compound & symmetry & system & method & remark & result \\
\hline
amorphous CaMgSi2O6 & - & reaction Si-O + NH3 → Si-NH2 + H-O of one molecule with one Si-O bond, at one 1.62 Å bond picked for a low transition state, with the attacked Si bonded to 4 O, and the leaving O to 1 Si, 2 Mg and 1 Ca at angles of 77°, 96° and 147° to the bond & PBE0-D3(BJ) on r2SCAN+rVV10 geometries & not checked against measurements; a learned potential made the glass; other bonds change too; the search is unsure in glasses with a metal & energy of the molecule beside the bond before it reacts (relative to the free gas and the empty glass) -0.51 eV \\
β-Si3N4(0001) (NH2: 6.0 nm⁻², NH: 6.0 nm⁻²) & - & band of the symmetric N-H stretch of NH2 bonded to Hf and Si (one mode per cell) at the reacting site after the step N-Hf(NH2)(NMe2)2* + NH3 → N-Hf(NH2)2(NMe2)* + HNMe2 (earlier: Hf(NMe2)4 binds at N-H and loses NMe2 as HNMe2, then NH3 replaces the grafted group's NMe2 with NH2, releasing HNMe2), supercell cross-section 1.5 nm² & rev-vdW-DF2 & such values missed their lab check in r2SCAN+rVV10; the product may have lower forms & harmonic wavenumber 3353 cm-1 \\
2-atom Pt cluster on θ-TaN(0001) with a full layer of NH in the sites of the next N & - & most stable structure located, not reacted with the substrate & RPBE & the same calculation in r2SCAN+rVV10 missed its lab check; another search's cluster is lower in this method; rests on an intact structure that is metastable against reacting with the surface; an idealized termination & binding energy per atom against isolated adatoms (positive if bound) 1.05 eV; energy to detach one atom as an isolated adatom 2.10 eV; energy per atom relative to the bulk metal 2.61 eV; binding energy per atom against free atoms (positive if bound) 2.22 eV \\
a-Ga2O3 & - & O atom (bonded to 3 Ga at 1.82 to 1.99 Å) (the lower in coupling of 2 such), defect-free, melt-quenched sample 8 & r2SCAN with semicore states & such values missed their lab check; a learned potential made the glass & quadrupole coupling C_Q of ¹⁷O 5.10 MHz \\
Os & P63/mmc & dissolved Mg & RPBE on r2SCAN geometries & the same calculation in r2SCAN missed its lab check on differences between solutes & equilibrium activation energy of diffusion by vacancies, from its most stable site 5.68 eV \\
2H-AlN & - & Co_{Al}, total magnetic moment 5 μB for q = +1 and 4 μB for q = 0 & r²SCAN & - & mass-weighted displacement ΔQ between the charge states (+1/0) 0.64 amu^½ Å; largest displacement of an atom between the charge states (+1/0) 0.06 Å \\
reaction Al(hfac)(CH3)* → Al(CH3)* + hfac* on Al/Cu-terminated θ-CuAl2(101) & - & hfac: hexafluoroacetylacetonate & rev-vdW-DF2 & the saddle has no imaginary mode on a rigid slab & Al-O distance in the transition state (breaking bond) 3.24 Å; net Bader charge on the adsorbate in the transition state -1.80 e; zero-point correction to the forward barrier -0.05 eV \\
monoclinic HfO2 & - & nearest-neighbor C_{O}–Y_{Hf} pair, charge +2, at a 3-fold site of O, C1 symmetry, local vibrational mode: the 2nd highest of 2, mainly a stretch of O-C & PBEsol at r2SCAN's lattice & its lab check passed, but had no case like this & harmonic wavenumber 914 cm-1 \\
cleavage of the Ge–Ge bond in Ge(GeH3)(OH)2-GeH3 (Ge cluster model) by F⁻ in aqueous solution & - & 6 additional explicit water molecules, 1 M etchant, associative mechanism & PBE0-D3(BJ)/SMD//B3LYP-D4 & this method missed its lab check & Gibbs energy of the reactant complex relative to the separated reactants (25 °C) 4.6 kJ/mol; Gibbs energy of the first transition state relative to the separated reactants (Ge-F forms, 25 °C) 39.8 kJ/mol; Gibbs energy of the first intermediate relative to the separated reactants (adduct, 25 °C) 36.9 kJ/mol; Gibbs energy of the second transition state relative to the separated reactants (Ge-Ge breaks, 25 °C) 103.9 kJ/mol; Gibbs energy of the second intermediate relative to the separated reactants (with the bond broken and a new group on the center, 25 °C) 90.1 kJ/mol; Gibbs energy of the third transition state relative to the separated reactants (H transfer, 25 °C) 101.7 kJ/mol \\
the reaction Mo(CH2CHCH2)4* + O* → Mo(CH2CHCH2)3* + CH2CH(CH2)O* on Mo(110) precovered with 9.1 O per nm² & - & 1.75 nm² cell & RPBE//rev-vdW-DF2 & the barrier may be far too high, as the path may not begin at the reactant's lowest pose; the path's real top is probably higher; only an estimate, as no saddle converged & activation barrier from the separately adsorbed reactants 3.20 eV \\
intermediate in the aqueous oxidation of the Si-Ge bond of Si(GeH3)(SiH3)(OH)-GeH3 (a cluster model of SiGe) by HO2⁻ & - & 3 further explicit waters, etchant at 1 mol/L, multistep oxidation; at this point: adduct & B3LYP-D4/C-PCM & - & Si-Ge distance (bond to the leaving group) 2.635 Å \\
aqueous conversion of [Cd(C6H6O7)(H2O)3] (distorted octahedral, singlet, ligand bound by 1 alcohol OH and 2 carboxyl O, protonated at carboxyl O and coordinated alcohol O) to [Cd(C6H6O7)(H2O)5] (octahedral, singlet, ligand bound by 1 carboxyl O, protonated at alcohol O and carboxyl O) & - & balanced by liquid water; ligand, in any protonation state: citrate & PBE0-D3(BJ)/SMD//B3LYP-D4 with no outer waters & not checked against measurements & standard Gibbs energy change at 25 °C 20.2 kJ/mol \\
diffusion of the Al self-interstitial along the coincidence interface of RuAl(110) with Ti(0001) & - & matched at 10:18 surface cells, rotated by 5.3°, Ti strained by -2.2% and -4.2% & r²SCAN & this method missed its lab check; an idealized interface; metastable, as the host can rebuild around the defect; a path might leave an antisite behind; may depend on the cell's width; the defect's lowest form includes an antisite, and might come apart & migration barrier in the easiest direction minus the bulk's 1.71 eV; migration barrier in the easiest direction minus the bulk's, plus the segregation energy -0.15 eV \\
amorphous InGaZnO4 (cooled at 3 K/ps) & - & O atom (bonded to 1 In, 1 Ga and 2 Zn; 2.82 Å from the defect) (the lower in shift of 2 such) at an O vacancy with one H 3.7 Å away (charge -1; as H on metal; the missing O was bonded to 1 In, 1 Ga and 2 Zn; the metals nearest to the vacant site are Ga at 1.2 Å, Ga at 1.7 Å, Ga at 2.8 Å, Zn at 3.0 Å and In at 3.3 Å) & r²SCAN & not checked against measurements; a learned potential made the glass; it may ionize in a larger cell; metals trap two of the electrons, and in HSE06 such forms are almost never as stable as charge +1; without the cell's charged background, about 0.2 eV higher per unit of positive charge; with the core hole its sign may differ & initial-state O 1s binding-energy shift (relative to its element's mean in the defect-free film) -0.25 eV; initial-state O 1s binding-energy shift (relative to the same atom without the defect) -0.36 eV \\
reaction AlH3(N(CH3)3)* → AlH3* + N(CH3)3* on Al-terminated RuAl(100) precovered with 22.3 Ru per nm² & - & cell cross-section 1.07 nm^2 & optB88-vdW//rev-vdW-DF2 & the same calculation in rev-vdW-DF2 missed its lab check on clean surfaces' barriers; the layer has a lower arrangement that the search missed; the program warned about an electronic state; the layer is metastable & energy of the transition state relative to the gas-phase reactant -3.83 eV; energy of the transition state less that on the clean surface, both relative to the gas -2.50 eV \\
substitutional P–V_Ni pair diffusion along the Σ3 (112)[1-10] symmetric tilt grain boundary in CsCl-type NiAl & - & - & RPBE & not checked against measurements & segregation energy from the same defect in bulk NiAl (negative if bound) -1.05 eV \\
bare Ge(100) slab with p(2×2) dimer buckling & - & C atom (in CH3; bonded to 3 H, and to Ge of the surface) of the adsorbed product of the step AlMe2(OiPr) → AlMe(OiPr)* + Me*, coverage = 0.78/nm2 & r2SCAN ΔSCF on r2SCAN+rVV10 geometries & not checked against measurements; the product may have lower forms & core-level C 1s binding-energy shift (relative to C bonded to 3 H and Al in gaseous AlMe2(OiPr)) -0.95 eV; initial-state part of the C 1s shift (relative to C bonded to 3 H and Al in gaseous AlMe2(OiPr)) 1.36 eV; final-state (screening) part of the C 1s shift (relative to C bonded to 3 H and Al in gaseous AlMe2(OiPr)) -2.31 eV \\
pristine ZrN(100) & - & ordered monolayer of the carboxylic acid C9H18O2 (R-COOH → RCOO* + ½ H2, R = octyl), 3.82 molecules per square nanometre, with 2 in the computational cell & optB88-vdW on rev-vdW-DF2 geometries & not checked against measurements; noisy by about 0.05 eV & work function of the uncoated surface 2.70 eV \\
low quartz (SiO2) & - & nearest-neighbor B_{Si}–Mg_{Si} pair, lowest-energy configuration for each charge state & DD-r2SCAN & not checked against measurements & relaxation volume (charge 0) -0.8 Å³ \\
amorphous multicomponent oxide with In, Ga and Zn cations in a mole ratio of 2:3:1 & - & In atom (bonded to 6 O; 3.92 Å from the defect) at an O vacancy with one H 2.9 Å away (charge -1; as H on metal; the missing O was bonded to 2 In and 2 Ga; the metals nearest to the vacant site are Zn at 0.9 Å, In at 2.2 Å, In at 2.4 Å, Ga at 2.6 Å and Zn at 3.4 Å) & HSE06 on r2SCAN geometries & such values missed their lab check, which had only other elements; a learned potential made the glass; metals trap two of the electrons, and in HSE06 such forms are almost never as stable as charge +1 & quadrupole coupling C_Q of ¹¹⁵In -142 MHz \\
gaseous silanol (SiH3(OH)) & - & O atom (bonded to H and Si), isolated molecule & CCSD(T) with a fixed core hole on r2SCAN+rVV10 geometries & - & core-level O 1s binding-energy shift (relative to O bonded to 2 H in gaseous H2O) -0.87 eV \\
slab model of the monoclinic Hf0.5Zr0.5O2 (-111) surface (P21/c, free-standing, 6 cation layers) & - & Hf–Zr alternating planes, no adsorbates, 2 Ga_Hf + 1 V_O / 44 Å², dopants in cation layer 2 counted from the surface & PBEsol on r2SCAN+rVV10 geometries & not checked against measurements; includes a move of the O vacancy to the surface & solution energy (taking up β-Ga2O3 and giving off monoclinic HfO2) 0.956 eV per Ga; change on doping in the vacuum-level step (face near the dopants minus far face) -0.05 eV \\
zinc-blende ZnTe & - & Ge_{Te}, 1E20 defects/cc, defect charge -2, free-carrier scattering off & HSE06 (partly with r2SCAN force constants) + T-matrix and Boltzmann transport & the same calculation in r2SCAN missed its lab check on dopants that give free carriers; the defect's scattering is probably a little low; the change in the bonds probably reaches beyond the atoms calculated & lattice thermal conductivity at 300 K (with only the defect's force-constant change) 14.2 W/(m K) \\
the reaction CH3C(C)NCCHN* → CH3C(C)NC* + HCN* on Al/Co-terminated CoAl(110) precovered with 2.2 I per nm² & - & 0.91 nm² cell & RPBE//rev-vdW-DF2 & not checked against measurements & reaction energy (each species adsorbed separately) -0.69 eV \\
YAG (Y3Al5O12) & Ia-3d & Fe on Al's site, on the 24d site with 4 O neighbours at a mean 1.77 Å & r2SCAN with HSE06 band edges & less sure for a partly filled d or f shell; the host's gap may be too narrow; this method missed its lab check & transition level above valence band (+2/+1) 0.93 eV; transition level below conduction band (+2/+1) 5.32 eV; transition level above valence band (+1/0) 1.52 eV; transition level below conduction band (+1/0) 4.73 eV; transition level above valence band (0/-1) 4.46 eV; transition level below conduction band (0/-1) 1.80 eV \\
4H-SiC & P6_3mc & Ta_{Si}, 4H polytype, charge -1, spin 1, on the quasi-cubic site of Si, about C3v symmetry, nucleus: C with 4 Si at 1.88 Å, 4.22 Å from the atom with the most spin, mean of 6 alike & r2SCAN on HSE06 geometries & in a test radical the isotropic part was over 25% off the all-electron value & isotropic ¹³C hyperfine coupling a 8.79 MHz; axial ¹³C hyperfine coupling b (A∥ = a + 2b) 0.48 MHz \\
InGaZnO4 (space group R3m) doped with 1.4×10²¹ cm⁻³ V on 11.1% of the Ga sites & - & Ga and Zn on separate crystal planes, periodically arranged neutral dopants, cell fixed to the undoped r2SCAN one, site point group m, spin-orbit interaction omitted & TASK on r2SCAN geometries & not checked against measurements; another form is close in energy, and other methods may prefer it & magnetic moment per dopant 2 μB; magnetic moment on V 1.95 μB; magnetic moment on V's neighbors -0.09 μB \\
gas-phase formation of GeCl2(NH2)2 and HCl from GeCl3NH2 and NH3 by protonolysis & - & - & CCSD(T)//ωB97X-D3(BJ) & the same calculation in ωB97M-V missed its lab check on activation energies; its basis overbinds saddles with such heavy atoms, so the barrier is probably too low & activation enthalpy at 298 K (from separated reactants, singlet path) 33.7 kJ/mol \\
free-standing (100) slab of polar orthorhombic (Pca21) Hf0.5Zr0.5O2 with 6 cation layers & - & polar axis c, Hf and Zr in alternate planes, 1×2 cell, bare, doped with 1 Y for Hf and 1 interstitial H per 51 Å² cell, dopants in the middle layers & r2SCAN+rVV10 & not checked against measurements; the doped film is only metastable & mean effective coordination number of Y 6.7; mean bond length of Y 2.274 Å; mean Bader charge of Y 2.25 e; shortest distance from Y to H 2.59 Å; mean change in the bond vectors far from the dopants 0.05 Å \\
initially bare GaN(10-10), after adsorbing 2.0 Cl per nm² & - & 0.99 nm² cell & rev-vdW-DF2//r2SCAN+rVV10 & - & shift of the vacuum level from the unmodified surface (against the potential deep in the slab) 0.95 eV \\
amorphous In2O3 & - & O atom (bonded to 3 In; to 4 In without the defect; 3.06 Å from the defect) at an O vacancy holding one H (charge +1; as H on metal; the missing O was bonded to 4 In; nearest metals In at 2.0 Å, In at 2.3 Å, In at 2.4 Å, In at 2.8 Å and In at 4.0 Å) & r²SCAN & not checked against measurements; a learned potential made the glass; without the cell's charged background, about 0.2 eV higher per unit of positive charge; with the core hole its sign may differ & initial-state O 1s binding-energy shift (relative to its element's mean in the defect-free film) 0.17 eV; initial-state O 1s binding-energy shift (relative to the same atom without the defect) -0.12 eV \\
Re_2 cluster on monolayer WS2 & - & most stable structure located, not reacted with the substrate & GGA-PBEsol & the same calculation in r2SCAN+rVV10 missed its lab check; the intact adatom is only metastable; rests on an intact structure that is metastable against reacting with the surface & binding energy per atom against isolated adatoms (positive if bound) 1.60 eV; energy to detach one atom as an isolated adatom 3.20 eV \\